First-principles data

L12 FePt3 (Pm-3m) by DFT-PBEsol (remark: not the ground state) => mean density of states in a window of roughly ±0.4 eV centred on E_F 1.108 states/eV per atom, spin polarization around the Fermi energy -40.36 %, largest local spin magnetic moment μ_spin 3.246 μB; vs lab value: ordered moment 3.3 μB (Cu3Au type, for Fe, atomically ordered, neutron diffraction)
Li4Sr2AsPH2 (Amm2) by DFT-PBEsol => density ρ 3.173 g/cm3, average nearest-neighbor distance ⟨d_NN⟩ 2.206 Å, unit cell dimension a 7.160 Å, lattice constant b 4.149 Å, c-axis lattice parameter 10.96 Å, average distance from As to its 6 nearest neighbors 2.566 Å
Ga2Ge2O7 (P21/c) by DFT-PBEsol => calculated VBM–CBM gap 2.55 eV
Mg4Ta3MnN8 (R-3m), neutral point defect V_Mg (site 2 of 2), 32-atom cell by DFT-r2SCAN => mean density of states in a window of roughly ±0.4 eV centred on E_F 0.178 states/eV per atom, spin polarization around the Fermi energy 39.94 %, net magnetic moment of the simulation cell (spin only) 9.124 μB, largest local spin magnetic moment μ_spin 3.949 μB
RbNaCdSe2 (Cccm) by vdW-DF-cx => formation energy per atom -1.06 eV/atom
VPtSSe3 (Cm) by r2SCAN+D3(BJ) => formation energy per atom -0.64 eV/atom
MgPdGa, (10-10)-cut slab, about 8 Å thick (on the ordered crystal's own axes), with Y for the outermost Ga by DFT-PBEsol => mean density of states in a window of roughly ±0.2 eV centred on E_F 0.545 states/eV per atom
La2Y3LuO9 (P3m1) by DFT-HSE06 => calculated maximum gap around the Fermi energy 5.516 eV, calculated occupied-unoccupied gap 5.516 eV
Sn3O4 (Pbam), (100) surface, 7.3 Å film by DFT-HSE06 => valence band maximum below the vacuum level 5.78 eV
ZrSnSe4 (Imm2), sheet, 1 layer by rVV10 => energy of cleavage 0.39 J/m²
Ni6ZnGa8 (R-3) by DFT-r2SCAN => unit cell dimension a 6.961 Å, c-axis lattice parameter 14.53 Å
Rb4Au2O (C2/m) by SevenNet-l3i5 (machine-learned potential) => volume 35.5 Å³ per atom
Sc2Ti2Ge2N (I4/mmm) by DFT-PBEsol => volume 16.0 Å³ per atom
AuGaTe2 (Ibam) by TASK => calculated VBM–CBM gap 0.51 eV
RuTlTeO6 (P312), neutral point defect Cu_i, 27-atom cell by DFT-r2SCAN => mean density of states in a window of roughly ±0.4 eV centred on E_F 0.359 states/eV per atom, spin polarization around the Fermi energy -36.64 %, net magnetic moment of the simulation cell (spin only) 4.093 μB, largest local spin magnetic moment μ_spin 1.217 μB
CdAlAsSe(11-20) (R3m), 8.2 Å film by PBEsol+D3 (remark: doubtful: it includes the strain energy of another functional's geometry) => surface energy σ 0.74 J/m²